DFT results

When a shorted capacitor of monoclinic (P21/c) Hf0.5Zr0.5O2 (001) between Ti-ended TiN(111) electrodes (8 cation planes thick, ordered alloy, clamped to the polar phase's lattice, twofold axis a along the polar phase's long axis, rock-salt TiN strained to fit the film, abrupt single-domain model, at the narrower of its two interfaces) is calculated with r2SCAN+rVV10 (remark: not checked against measurements; the film reconstructed here), the interfacial Zr–Ti contact density (Zr in the film, Ti in the electrode) is 13.9 per nm², the min. contact length (film Zr to electrode Ti) is 2.94 Å and the average Zr–Ti contact length (Zr in the film, Ti in the electrode) is 3.43 Å.